With PET-OMat-S (machine-learned potential), we obtain for tetragonal NbMo5W2 [#115] an energy of formation of 0.07 eV per atom.
With HSE06 hybrid DFT, we obtain for KAgTe [P63/mmc] an energy of formation of -0.78 eV per atom.
With r2SCAN meta-GGA, we obtain for InPO4 [F-43m] an energy of formation of -2.05 eV per atom.
Calculations on rhombohedral SrCu4As2 [#166] with r2SCAN meta-GGA yield an energy of formation of -0.41 eV per atom.
Calculations on tetragonal Ta4Nb2MoW5 [#107] with PET-OMat-S (machine-learned potential) yield an energy of formation of -0.08 eV per atom.
Calculations on trigonal CaScCu2Pb2 [#164] with r2SCAN meta-GGA yield an energy of formation of -0.39 eV per atom.
With mBEEF, we obtain for monoclinic Hf2ZrSe6 [#8] an energy of formation of -1.32 eV per atom.
Calculations on Al4PN3 [Pm-3m] with HSE06 hybrid DFT yield an energy of formation of -0.52 eV per atom.
Calculations on monoclinic KSePS [#9] with PET-OMat-S (machine-learned potential) yield an energy of formation of -0.65 eV per atom.
With PET-OMAD-S (machine-learned potential), we obtain for rhombohedral K3AuSeS [#161] an energy of formation of -0.95 eV per atom.
With DFT (PBEsol), we obtain for monoclinic YSc2In3Te6 [#12] an energy of formation of -0.87 eV per atom.
Calculations on trigonal BaHfAs2O8 [#147] with rMS-RPBEl yield an energy of formation of -2.10 eV per atom.
Calculations on orthorhombic MnAlSn [#62] with SCAN (remark: doubtful: it includes the strain energy of another functional's geometry) yield an energy of formation of 0.14 eV per atom.
Calculations on tetragonal KRb3Sr4Bi3As [#107] with DFT (PBEsol) yield an energy of formation of -0.70 eV per atom.
Calculations on L21 NbRu2Al with r²SCAN+rVV10 yield an energy of formation of -0.75 eV per atom.
With r²SCAN-L, we obtain for tetragonal TaPt6Al [#123] an energy of formation of -0.69 eV per atom.
With HSE06 hybrid DFT, we obtain for Mn3Mg2STe4 [R3m] (remark: not the ground state) an energy of formation of -0.90 eV per atom.
Calculations on tetragonal ordered Mg0.75Cd0.125Zn0.125 [#139] with mBEEF yield an energy of formation of -0.04 eV per atom.
With DFT (PBEsol), we obtain for Mg2LuAg [F-43m] an energy of formation of -0.14 eV per atom.
Calculations on rhombohedral ordered Cd0.6Mg0.4S0.2Se0.8 [#160] with vdW-DF3-opt1 yield an energy of formation of -0.87 eV per atom.
Calculations on trigonal InSbSSe2 [#156] with PET-OMAD-S+D3(BJ) (machine-learned potential) yield an energy of formation of -0.43 eV per atom.
With r2SCAN meta-GGA, we obtain for orthorhombic ordered Ti0.5Zr0.5TaN2 [#25] an energy of formation of -1.54 eV per atom.
Calculations on orthorhombic ordered Mg0.5Cd0.5Se0.75S0.25 [#25] with DFT-LDA yield an energy of formation of -0.91 eV per atom.
With DFT-LDA, we obtain for La3LuO6 [P3m1] (remark: doubtful: it includes the strain energy of another functional's geometry) an energy of formation of -3.70 eV per atom.